Calculated properties

Task: estimate the MACE-MPA-0 (machine-learned potential) result for CaMgCu2As2 (space group P-3m1).
Answer: shear modulus (Hill average) 24.30 GPa, Young's modulus (Hill average) 64.26 GPa, elastic constant C11 136.0 GPa, elastic constant C12 59.73 GPa, elastic constant C13 38.03 GPa and elastic constant C33 58.90 GPa